Computed values

thallium indium protactinium fluoride Tl₂InPaF₈ [I4̄m2] by DFT (r2SCAN) -> enthalpy of formation -3.0 eV atom⁻¹
potassium ruthenium fluoride KRuF₆ [R3̄m] by DFT (r2SCAN) -> enthalpy of formation -2.4 eV atom⁻¹
Cs3Pu(PO4)2 [C2/m] by r2SCAN+U -> enthalpy of formation -2.8 eV atom⁻¹
Ba-Ir-In compound Ba₄IrIn [C2/c] by DFT (r2SCAN) -> enthalpy of formation -0.3 eV atom⁻¹
Fr₂PBr₅ [I4mm] by r2SCAN+rVV10 -> enthalpy of formation -1.2 eV atom⁻¹
lithium cerium plutonium sulfide Li₄CePu₃S₈ [R3̄m] by DFT (r2SCAN) -> enthalpy of formation -1.9 eV atom⁻¹
Y-Mg-Pd-Zn compound Y₃Mg₃PdZn₂ [P6̄2m] by DFT (r2SCAN) -> enthalpy of formation -0.4 eV atom⁻¹
yttrium scandium gold carbide YSc₂AuC [P4/mmm] by DFT (r2SCAN) -> enthalpy of formation -0.7 eV atom⁻¹
Mg2AuGe [P4/mmm] by DFT (r2SCAN) -> enthalpy of formation -0.3 eV atom⁻¹
europium boride EuB₆ [Pm3̄m] by DFT (r2SCAN) -> enthalpy of formation -0.6 eV atom⁻¹
calcium germanide Ca₃Ge₅ [P6̄2m] by DFT (r2SCAN) -> enthalpy of formation -0.6 eV atom⁻¹
Cs₂NpO₂F₄ [C2/m] by r2SCAN+U -> enthalpy of formation -3.2 eV atom⁻¹
Na2CeSn3Se6 [C2/m] by r2SCAN+rVV10 -> enthalpy of formation -1.0 eV atom⁻¹
orthorhombic DyAlO₃ by DFT (r2SCAN) -> enthalpy of formation -3.7 eV atom⁻¹ [measured: formation enthalpy = -1794.6 kJ/mol (perovskite, 298 K)]
V3MnIr6 [P21/m] by DFT (r2SCAN) -> enthalpy of formation -0.5 eV atom⁻¹
Rb₂SiTe₃ [C2/m] by r2SCAN+rVV10 -> enthalpy of formation -0.8 eV atom⁻¹
Ni2RhSb [C2/m] by DFT (r2SCAN) -> enthalpy of formation -0.2 eV atom⁻¹
Mg-Zn-Sn compound MgZnSn [F4̄3m] by DFT (r2SCAN) -> enthalpy of formation -0.1 eV atom⁻¹
cadmium indium fluoride CdInF₅ [C2/c] by DFT (r2SCAN) -> enthalpy of formation -2.6 eV atom⁻¹
C4H5N5O2 [P21/c] by r2SCAN+rVV10 -> enthalpy of formation -0.2 eV atom⁻¹
NH4HgCl2 [Cm] by r2SCAN+rVV10 -> enthalpy of formation -0.6 eV atom⁻¹
W-Cr compound W₂Cr [I4/mmm] by DFT (r2SCAN) -> enthalpy of formation 0.1 eV atom⁻¹
VSe₂Br₂ [P1̄] by r2SCAN+rVV10 -> enthalpy of formation -0.7 eV atom⁻¹
copper chromium titanium sulfide CuCrTiS₄ [Cm] by DFT (r2SCAN) -> enthalpy of formation -1.1 eV atom⁻¹
Tb8CoGa3 [P63mc] by DFT (r2SCAN) -> enthalpy of formation -0.5 eV atom⁻¹
NpAsTe [P2₁/m] by r2SCAN+rVV10 -> enthalpy of formation -1.1 eV atom⁻¹
Sr-Mg-Zn compound Sr₂Mg₅Zn₅ [Pmmm] by DFT (r2SCAN) -> enthalpy of formation -0.1 eV atom⁻¹
Ba2Pt6ZnP [R-3m] by DFT (r2SCAN) -> enthalpy of formation -0.8 eV atom⁻¹
Rh₂SbTe₃ [Pm] by DFT (r2SCAN) -> enthalpy of formation -0.5 eV atom⁻¹
thallium manganese uranium telluride Tl₂MnUTe₄ [P2/m] by r2SCAN+rVV10 -> enthalpy of formation -0.6 eV atom⁻¹
C₁₀H₉N₃O₄ [P1̄] by r2SCAN+rVV10 -> enthalpy of formation -0.2 eV atom⁻¹
copper iron bromide Cu₂FeBr₄ [I4̄2m] by r2SCAN+U+rVV10 -> enthalpy of formation -0.5 eV atom⁻¹